{"compound": "hydroxylated wz-ZnO(0001) with 5.6 bridging OH per nm²", "system": "reaction O-H* + ZrCp(NMe2)3 → O-Zr(C5H5)(NMe2)2* + HNMe2 (first ligand exchange), lateral cell area of 1.08 nm²", "method": "rev-vdW-DF2//r²SCAN+rVV10", "remark": "not checked against measurements; other bonds change too; the polar slab has an unscreened field", "E_rxn (separated products vs. separated reactants) [eV]": -1.86, "reaction energy to the adsorbed product state, referenced to the separated reactants, before desorption [eV]": -2.18, "energy required to desorb the gaseous product [eV]": 0.32}
{"compound": "Y3Os", "space_group": "Pnma", "system": "r2SCAN structure, axes c < a < b", "method": "LAK + Boltzmann transport with a constant mean free path", "remark": "not checked against measurements", "relative resistivity change in a transverse magnetic field (orbital effect, averaged over three axes, B times mean free path of 100 T nm) [%]": 4.2, "relative resistivity change in a transverse magnetic field (orbital effect, averaged over three axes, B times mean free path of 1000 T nm) [%]": 91, "longitudinal orbital MR (three-axis average, field × mean free path = 100 T nm) [%]": 2.7, "longitudinal orbital MR (three-axis average, field × mean free path = 1000 T nm) [%]": 44}
{"compound": "reaction IrH(PF3)4(g) + 23/3 NH3(g) → Ir(s) + 23/6 N2(g) + 4 PH3(g) + 12 HF(g)", "method": "RPBE//rev-vdW-DF2", "remark": "this method missed its lab check, putting depositions too far uphill", "ΔE_rxn (electronic) [eV]": 11.95, "Gibbs reaction energy at 200 °C, all gases at 1 bar each [eV]": 2.56, "Gibbs reaction energy at 300 °C, all gases at 1 bar each [eV]": 0.94, "Gibbs reaction energy at 400 °C, all gases at 1 bar each [eV]": -0.70}
{"compound": "Au_1 on Ti(0001)", "method": "transition-state theory on r²SCAN+rVV10 with PBEsol's prefactor", "remark": "this method missed its lab check on barriers", "surface-diffusion hop rate per path, lowest-barrier direction, 25 °C [s⁻¹]": 3.6e+10, "surface-diffusion hop rate per path, lowest-barrier direction, 100 °C [s⁻¹]": 7.7e+10}
{"compound": "gas-phase ligand exchange SiH3N(CH3)2 + AlH(CH3)2 → SiH4 + Al(N(CH3)2)(CH3)2", "method": "ωB97X-D3(BJ)", "R_Si–N (reacting bond in reactant 1) [Å]": 1.72, "first-reactant Mayer bond order for the Si–N bond that undergoes reaction": 1.11, "Si Hirshfeld charge (first reactant) [e]": 0.34, "length of the reacting Al–H bond in the second reactant [Å]": 1.59, "Mayer bond order (MBO) of the reactive Al–H bond in the second reactant": 0.94, "Hirshfeld charge on Al in the second reactant [e]": 0.55}
{"compound": "amorphous phase of In-Ga-Zn-O with 4:2:3 cation stoichiometry", "system": "Ga atom (neighbours O at 1.81, 1.84 and 1.85 Å; H at 1.63 Å; nearest metal Zn at 2.79 Å; 1.63 Å from the defect) at an O vacancy holding one H (charge +1; as H on metal; the missing O was bonded to 1 In, 1 Ga and 1 Zn; nearest metals Ga at 1.8 Å, In at 2.1 Å, Zn at 2.4 Å, In at 3.2 Å and Zn at 3.3 Å)", "method": "HSE06 on r²SCAN geometries", "remark": "such values missed their lab check; a learned potential made the glass", "⁷¹Ga quadrupole coupling C_Q (eQV_zz/h) [MHz]": -12.0, "electric field gradient asymmetry parameter": 0.35}
{"compound": "ceria (CeO2)", "space_group": "Fm-3m", "system": "Y on Ce's site", "method": "r²SCAN with HSE06 band edges", "remark": "this method missed its lab check", "highest stable charge state [e]": 2, "lowest stable defect charge state [e]": -1}
{"compound": "e + SnCl(OH) → OH + SnCl+ + 2e (dissociative ionization, gas phase)", "method": "CCSD(T)//ωB97X-D3(BJ)", "remark": "not checked against measurements", "0 K thermochemical threshold energy [eV]": 11.20}
{"compound": "N adatom layer on the (111) face of nickel", "system": "lateral cell area: 0.85 nm²", "method": "rev-vdW-DF2", "remark": "lies above a mixture of thinner and denser layers in rev-vdW-DF2", "work function at a coverage of 11.8 per nm² [eV]": 6.38, "mean Bader charge per adsorbate at 11.8 per nm² [e]": -0.80, "work function at a coverage of 17.7 per nm² [eV]": 7.58, "mean Bader charge per adsorbate at 17.7 per nm² [e]": -0.51}
{"compound": "bixbyite In₂O₃", "space_group": "Ia-3", "system": "zirconium replacing indium, In site with C2 symmetry, charge state +1, free-carrier scattering neglected, defect concentration 1 × 10²⁰ cm⁻³", "method": "r²SCAN + T-matrix and Boltzmann transport", "remark": "this method missed its lab check on dopants that give free carriers; the defect's scattering is probably a little low", "⟨τph-def⁻¹⟩ at 0.5 THz [ns⁻¹]": 0.0033, "⟨τph-def⁻¹⟩ at 1 THz [ns⁻¹]": 0.059, "⟨τph-def⁻¹⟩ at 1.5 THz [ns⁻¹]": 0.33, "⟨τph-def⁻¹⟩ at 2 THz [ns⁻¹]": 1.2, "⟨τph-def⁻¹⟩ at 3 THz [ns⁻¹]": 9.9, "⟨τph-def⁻¹⟩ at 4 THz [ns⁻¹]": 15}
{"compound": "clean amorphous Al₂O₃", "system": "tetrakis(dimethylamido)hafnium adsorbed on a full inhibitor layer of (dimethylamino)trimethylsilane (bound by SiMe3(NMe2) → SiC4H12N* + CH3*; 0.9 per nm²), 1.11 nm² supercell, gas pressure 10 Pa", "method": "transition-state theory on rev-vdW-DF2//r²SCAN+rVV10", "remark": "not checked against measurements; one patch of a glass that a learned potential made; with estimated vibrations", "log10 θ_mol,eq (fractional, non-reactive) at 250 °C": -6.8}
{"compound": "hexagonal Cd", "space_group": "P6₃/mmc", "system": "γ-line for a rigid shift of 1/3[-1-123] on the (11-22) plane", "method": "r²SCAN", "Burgers vector magnitude of the slip [Å]": 6.526}